First-principles data

Within PET-MAD, in a cluster expansion on structures that the potential relaxed and DFT didn't, RhCuGa2 (Cmme) (pair: Cu Ga) (remark: or higher) is found to have a complete disordering temperature (MLIP-based cluster expansion) of 4000 K.